DFT results

Q: What does PBEsol give for SrZn2O3 [Immm]?
A: The static permittivity is 25.0.

Q: What does PBEsol give for rocksalt CaO ([110]–[001] shear strain: +1.8%)?
A: The static permittivity is 15.7.
Measurements on unstrained CaO (NaCl type, Fm-3m) find a static permittivity of 11.8.